a-InGaZnO<sub>4</sub> at a low density of 5.24 g/cm³, O atom (bonded to 3 In; 3.35 Å from the defect) at interstitial H (charge +1; as a hydroxyl; nearest metals In at 2.6 Å, In at 2.6 Å, In at 2.9 Å, Ga at 3.1 Å and In at 3.1 Å); LAK on r2SCAN geometries (remark: such values missed their lab check; a learned potential made the glass); ¹⁷O C_Q 5.24 MHz
the gas-phase reaction Zr(MeCp)Me3 → Zr(MeCp)Me2 + Me; a collision-limit estimate on ωB97M(2)//PBE0-D3(BJ) (remark: not checked against measurements); upper-bound log10 k(p→∞) at 200 °C, with k in s⁻¹ -15.1; upper-bound log10 k(p→∞) at 300 °C, with k in s⁻¹ -9.2; upper-bound log10 k(p→∞) at 400 °C, with k in s⁻¹ -5.2